Calculations on Cd1 I1 Mg1 P1 [P3m1] with PET-OMAD-S+D3(BJ) (machine-learned potential) yield an elastic constant C44 of 2.68 GPa.